| formula | space group | system | functional | result |
|---|---|---|---|---|
| Al₆CuNi₃Pt₆ | I4mm, No. 107 | - | r²SCAN | average DOS within approximately ±0.4 eV of the Fermi level 0.432 states/eV per atom; energy relative to the composition-weighted average of Pt₃Cu₂Al₃ and Pt₃Ni₂Al₃ in their P4mm forms -17.98 meV per atom |
| CdHg3Se3S | R3m | - | PBEsol | ΔE_f -0.31 eV per atom |
| Ge₂NiPt | P2₁/m, No. 11 | - | r²SCAN+rVV10 | average DOS within approximately ±0.4 eV of the Fermi level 0.328 states/eV per atom |
| Cu4Al | P21/m | (100) surface, 8.4 Å film | r²SCAN | surface energy γ 1.75 J m⁻² |
| (100) IrTiZn₂ surface | P2₁/m, No. 11 | 9.9 Å thick film | PET-MAD-S 1.6 (machine-learned potential) | surface energy γ 1.57 J m⁻² |
| (100) AlAsB₂P₂ surface | C2, No. 5 | 10.3 Å thick film | vdW-DF3-opt1 | conduction band minimum below the vacuum level 4.44 eV |
| (100) ordered Ga₀.₈Al₀.₂P₀.₈As₀.₂ surface | I4̄m2, No. 119 | 7.8 Å thick film | PBEsol | computed smallest direct gap 1.515 eV |
| Al₂InN₃ | Cm, No. 8 | - | SCAN | computed electronic band gap 2.12 eV |